DFT results

Rh3Cu2Ag2 (space group I4mm); PET-OMat-S (machine-learned potential); energy relative to the ordered Cmcm structure -16.77 meV/atom
AgNCO (space group P-1); DFT (r2SCAN) (remark: doubtful: it includes the strain energy of another functional's geometry); energy relative to the ordered Cmcm structure 13.42 meV/atom
Ba3ScAlO6 (space group I4mm); DFT (r2SCAN); energy relative to the ordered Cmcm structure 48.80 meV/atom
BaCaZnSe3 (space group P1), P1 order with 61% unlike pairs; DFT-PBEsol; energy relative to the ordered Cmcm structure 40.56 meV/atom